Formula, Case, Functional, Remark, BE(Ir 4f7/2) relative to the Fermi edge with single-line experimental calibration [eV], Binding energy offset of the iridium 4f7/2 photoemission peak from the substrate's own peak [eV]
clean Ir(111), "surface Ir atom (bonded to 9 Ir, and to Ti of the adsorbate; 0.1 Å above the adsorbate-free surface's top heavy atom) beside the adsorbed product of the step TiCl4 → TiCl3* + Cl*, coverage 0.98 per nm²", RPBE ΔSCF on r²SCAN+rVV10 geometries, "its lab check passed, but had no case like this; the product may have lower forms", 60.55, -0.26